{"compound": "Na8PdBi7Sb2 (sodium palladium bismuth antimonide)", "space_group": "Pm", "system": "wavelength: 633, thickness: 10", "method": "DFT (r2SCAN)", "contrast of the reflectance between polarisations at 633 nm [points]": 69}
{"compound": "K3AuC14", "space_group": "P2", "system": "wavelength: 633, thickness: 10", "method": "DFT-PBEsol", "contrast of the reflectance between polarisations at 633 nm [points]": 16, "redness a* less yellowness b*": 14}
{"compound": "YCBr", "space_group": "C2/m", "system": "wavelength: 633, thickness: 10", "method": "DFT-PBEsol", "contrast of the reflectance between polarisations at 633 nm [points]": 76}
{"compound": "Lu4S5 (lutetium sulfide)", "space_group": "I4/m", "system": "wavelength: 633, thickness: 200", "method": "DFT-PBEsol", "contrast of the reflectance between polarisations at 633 nm [points]": 9}
{"compound": "BaAgO2 (barium silver oxide)", "space_group": "P4/mmm", "system": "wavelength: 633, thickness: 200", "method": "DFT-PBEsol", "contrast of the reflectance between polarisations at 633 nm [points]": 30}
{"compound": "ScHfN2 (scandium hafnium nitride)", "space_group": "R-3m", "system": "wavelength: 633, thickness: 10", "method": "DFT-PBEsol", "contrast of the reflectance between polarisations at 633 nm [points]": 3}
{"compound": "Cs7CdBC57", "space_group": "Pm", "system": "wavelength: 633, thickness: 10", "method": "DFT (r2SCAN)", "contrast of the reflectance between polarisations at 633 nm [points]": 52, "redness a* less yellowness b*": 43}
{"compound": "Y3AsS2", "space_group": "Immm", "system": "wavelength: 633, thickness: 200", "method": "DFT-PBEsol", "contrast of the reflectance between polarisations at 633 nm [points]": 5}
{"compound": "NbO2 (niobium oxide)", "space_group": "Pbcn", "system": "wavelength: 633, thickness: 200", "method": "DFT-PBEsol", "contrast of the reflectance between polarisations at 633 nm [points]": 26}
{"compound": "RbW4S8 (rubidium tungsten sulfide)", "space_group": "P-1", "system": "wavelength: 633, thickness: 10", "method": "r2SCAN+rVV10", "contrast of the reflectance between polarisations at 633 nm [points]": 9}
{"compound": "Li6Cu4P5 (lithium copper phosphide)", "space_group": "I-4", "system": "wavelength: 633, thickness: 10", "method": "DFT-PBEsol", "contrast of the reflectance between polarisations at 633 nm [points]": 0, "redness a* less yellowness b*": -68}
{"compound": "SrYS2 (strontium yttrium sulfide)", "space_group": "R-3m", "system": "wavelength: 633, thickness: 10", "method": "DFT-PBEsol", "contrast of the reflectance between polarisations at 633 nm [points]": 10, "mean absorption of a small sphere in water from 400 to 700 nm [μm² per μm³]": 11.5, "mean absorption of a small sphere in water from 700 to 1350 nm [μm² per μm³]": 35.3, "mean ε2 of the transitions between bands from 800 to 2500 nm": 3.8}
{"compound": "KCu2S2", "space_group": "Pnnm", "system": "wavelength: 633, thickness: 10", "method": "DFT (r2SCAN)", "contrast of the reflectance between polarisations at 633 nm [points]": 61}
{"compound": "Na-Sr-Au compound NaSrAu2", "space_group": "Fm-3m", "system": "wavelength: 633, thickness: 10", "method": "DFT-PBEsol", "contrast of the reflectance between polarisations at 633 nm [points]": 0}
{"compound": "TlWO3 (thallium tungsten oxide)", "space_group": "Pm-3m", "system": "wavelength: 633, thickness: 200", "method": "DFT-PBEsol", "contrast of the reflectance between polarisations at 633 nm [points]": 0}
{"compound": "IrPd6Pt9P2 (iridium palladium platinum phosphide)", "space_group": "C2/m", "method": "DFT (r2SCAN)", "contrast of the reflectance between polarisations at 633 nm [points]": 1, "ratio of the second-greatest to the greatest of the three principal plasma energies": 0.85, "mean ε2 of the transitions between bands from 800 to 2500 nm": 74.7, "mean absorption of a small sphere in water from 700 to 1350 nm [μm² per μm³]": 2.8, "mean absorption of a small sphere in water from 400 to 700 nm [μm² per μm³]": 13.8}